Crystal, Space group, System, Functional, Result, experiment
N5Ti8, "P-4m2, no. 115", -, PET-OMat-S (machine-learned potential), ΔEf -1.47 eV/atom, -
TaWSi2, R-3m, -, DFT (PBE), calculated Eg 0.00 eV, -
MgS3Zn2, "P3m1, no. 156", -, DFT (PBEsol), elastic stiffness coefficient c33 127.3 GPa; elastic stiffness coefficient c44 21.02 GPa; Voigt-Reuss-Hill Poisson ratio ν_VRH 0.332; polycrystalline longitudinal elastic wave velocity vl 5.569 km/s; transverse elastic wave velocity in the polycrystal 2.791 km/s; Debye temperature (elastic) 341.7 K, -
Cu3NiTi8, "P4/mmm, no. 123", -, DFT (PBE), a 2.948 angstrom; cell length c 21.10 angstrom, -
bazirite (BaO9Si3Zr), -, under biaxial strain of -1.5% in the (0001) plane, rigid-ion Morse (force field), strain energy Es 3.092 meV/atom; direction-averaged in-plane stress σip (positive for tension) -2.290 GPa, -
Na3O4P, "I-42m, no. 121", -, DFT (PBE), ΔEf -2.15 eV/atom, "Na3O4P (tetragonal, P-421c): formation enthalpy = -1917 kJ/mol (298 K)"
GeNi3Pd3Si2, "P-6, no. 174", pressure: 4 GPa, DFT (PBEsol), volume 12.4 Å^3/atom, -
Bi2Sb2SeTe5, -, "sheet, +3% uniaxial strain along a shortest lattice vector, other dimensions held", PET-MAD-S 1.6 (machine-learned potential), strain energy Es 4.572 meV/atom; 2D uniaxial stress σ (positive in tension) 1.479 N/m, -
SnGa4Se7, Pc, -1% uniaxial strain along [001], DFT (PBEsol), conduction-band effective mass 0.24 m₀, -
In2SSe, -, 2D slab, HSE06 hybrid DFT, calculated Eg 2.72 eV, -
W2GeSi3, Cm, -, PET-MAD-S 1.6 (machine-learned potential), volume 13.8 Å^3/atom, -
Al2HfO6Sr, "Imm2, no. 44", under biaxial strain of +3% in the (100) plane, LAK, calculated smallest direct gap 4.795 eV, -
tetragonal CaO3Ti, -, -, DFT (PBEsol), theoretical density 4.071 g/cm^3; average nearest-neighbor distance 2.037 angstrom; a 5.345 angstrom; cell length c 7.763 angstrom; mean distance d_avg of the 12 nearest atoms from the Ca site 2.710 angstrom, "a = 5.498, c = 7.783 Å (tetragonal, high-temperature phase, between 1498 and 1634 K); CaO3Ti (orthorhombic, Pnma): density = 4.1 g/cm³"
B1 CHf, -, -1% axial strain in the [001] direction, TPSS, calculated Eg 0.00 eV, -
AsIn2P, "P3m1, no. 156", -, SevenNet-0 (machine-learned potential), lowest zone-center optical phonon frequency (negative if imaginary) 37.27 cm⁻¹, -
PbO, P42/mmc, -, DFT (PBE), ΔEf -0.76 eV/atom, "PbO (red, P4/nmm): formation enthalpy = -1.1348 eV/atom (298 K)"